First-principles data

## amorphous Si<sub>3</sub>N<sub>4</sub> with surface densities of 4.3 NH<sub>2</sub> and 4.3 NH per nm², Mo(CO)6 adsorbed on a full inhibitor layer of trichloro(propyl)silane (bound by Si(nPr)Cl3 + H* → SiC3H7Cl2* + HCl; 2.6 per nm²), less one molecule per cell,, 1.16 nm² cell
HSE06-D3(BJ)//r2SCAN+rVV10 results
remark: not checked against measurements; one patch of a glass that a learned potential made; the slab has a lower form
molecular adsorption energy (negative if bound): -0.58 eV

## hexagonal lutetium nickel arsenide Lu<sub>2</sub>Ni<sub>12</sub>As<sub>7</sub> [P-6], r2SCAN structure
LAK + Boltzmann transport with a constant mean free path results
remark: the same calculation in r2SCAN missed its lab check; so anisotropic that a polycrystal's value can lie far from the mean
ordinary Hall coefficient R<sub>0</sub> at 295 K in a weak field parallel to a (negative for electron-like carriers): 5.11 ×10⁻¹⁰ m³/C
ordinary part of the weak-field Hall coefficient at 295 K for H//c (R<sub>H</sub> < 0 if electron-like): 17.8 ×10⁻¹⁰ m³/C
directional mean of the ordinary Hall coefficient for ω<sub>cτ</sub> ≪ 1 at 295 K (R<sub>H</sub> < 0 for electrons): 9.34 ×10⁻¹⁰ m³/C

## clean Mo(110) surface, surface Mo atom (bonded to H and 10 Mo; level with the adsorbate-free surface's top heavy atom; one of 3 alike) beside the adsorbed product of the step OMe* → H2C=O* + H* (earlier: OMe is adsorbed alone), coverage 0.89 per nm²
r2SCAN ΔSCF on r2SCAN+rVV10 geometries results
remark: the product may have lower forms
binding energy of the Mo 3d5/2 photoemission line (zero at the Fermi level, calibrated using one measured line): 227.73 eV
Mo 3d5/2 core-level shift with respect to the substrate line: -0.17 eV
initial-state contribution to the Mo 3d5/2 core-level shift relative to the substrate peak: -0.03 eV
relaxation contribution to the Mo 3d5/2 chemical shift with respect to the substrate peak: -0.14 eV

## gallium nitride GaN, Nb<sub>Ga</sub>, net spin 0 μB at charge +2 and 1 μB at charge +1
DD-r2SCAN results
configuration-coordinate difference ΔQ between the q = +2 and q = +1 equilibrium geometries: 1.39 amu^½ Å
peak atomic displacement for the +2/+1 charge-state pair: 0.10 Å

## NiSi [Pnma], Ag on Si's site
r²SCAN results
relaxation volume in a 192-site supercell: 5.7 Å³
separation between the defect atom and its nearest Ni neighbour: 2.49 Å
off-centre displacement of the Ag defect atom from its site: 0.13 Å
Q<sub>Bader</sub>(Ag), defect atom: -0.08 e

## a-Zn<sub>2</sub>SiO<sub>4</sub>, reaction Zn-O + H2O → Zn-OH + H-O of one molecule with one Zn-O bond, at one 2.09 Å bond picked for a low product, with the attacked Zn bonded to 4 O, and the leaving O to 1 Si and 2 Zn at angles of 97° and 137° to the bond
PBE0-D3(BJ) on r2SCAN+rVV10 geometries results
remark: a learned potential made the glass; a higher saddle may lie on the way
calculated Γ-point band gap of the cell at the transition state: 4.90 eV

## clean Cu(111) surface, N atom (bonded to H, N and C) of intact adsorbed benzotriazole, coverage 1.14 per nm²
r2SCAN ΔSCF on r2SCAN+rVV10 geometries results
remark: its lab check passed, but had no case like this
binding energy of the N 1s photoemission line (zero at the Fermi level, calibrated using one measured line): 401.04 eV

## a-InGaO (In:Ga = 1:2), In atom (bonded to 6 O; to 5 O without the defect; 2.66 Å from the defect) at interstitial H (charge +1; as a hydroxyl; nearest metals Ga at 2.5 Å, Ga at 2.6 Å, In at 2.7 Å, Ga at 2.7 Å and In at 2.9 Å)
r²SCAN results
remark: not checked against measurements; a learned potential made the glass; includes a lasting rearrangement of the glass; without the cell's charged background, about 0.2 eV higher per unit of positive charge; with the core hole its sign may differ
In 1s binding energy shift without final-state effects, relative to the In average in the defect-free film: 0.30 eV
initial-state In 1s core-level shift (CLS) from the same atom's binding energy in the pristine structure: -0.03 eV

## Cl replacing Al at the coincidence heterointerface of RuAl(110) and the Ta-terminated (0001) face of WC-prototype TaN, one solute atom per 1.51 nm², matched at 6:10 surface cells, rotated by 24.7°, TaN strained by 1.6% and -0.5%
r²SCAN results
remark: this method missed its lab check; an idealized interface, with no sites tried inside the TaN; its electronic state is unsure; the host has moments that may be an artifact; may not be fully relaxed; the conductor would break within itself first
solute-induced change in the work of separation per solute atom in the Rice-Wang model, solute on the RuAl side after fracture (negative = embrittling): -2.16 eV
change in interfacial work of separation ΔW<sub>sep</sub> per area, solute on the RuAl side after fracture: -0.23 J/m^2

## amorphous HfO<sub>2</sub> with 6.7 OH/nm², bis(cyclopentadienyl)dimethylhafnium adsorbed on a full inhibitor layer of trimethoxy(propyl)silane (bound by Si(nPr)(OMe)3 + H* → SiC5H13O2* + CH4O; 2.5 per nm²), 1.19 nm² cell
transition-state theory on optB88-vdW//r2SCAN+rVV10 results
remark: not checked against measurements; one patch of a glass that a learned potential made; with estimated vibrations
molecular desorption activation energy from the local Arrhenius slope at 250 °C: 0.78 eV
common logarithm of k<sub>des</sub> in s⁻¹ for the molecularly adsorbed species leaving intact at 150 °C: 8.5
common logarithm of k<sub>des</sub> in s⁻¹ for the molecularly adsorbed species leaving intact at 250 °C: 10.3
common logarithm of k<sub>des</sub> in s⁻¹ for the molecularly adsorbed species leaving intact at 350 °C: 11.5

## the reaction SiF3* → SiF2* + F* on Rh(111)
r2SCAN+rVV10//rev-vdW-DF2 results
remark: the same calculation in rev-vdW-DF2 missed its lab check; the slab's lower magnetic state isn't used
barrier height from the adsorbed reactant to the transition state: 1.32 eV

## Si at the Σ3 (112)[1-10] symmetric tilt grain boundary in fcc Ir, one solute atom per 0.72 nm²
r²SCAN results
remark: only its sign was checked against measurements
Rice-Wang change in work of separation per solute atom, solute at its most stable site on either fracture surface (negative if embrittling): -1.32 eV
segregation-induced change in ideal work of fracture per unit area, solute at its most stable site on either fracture surface: -0.29 J/m^2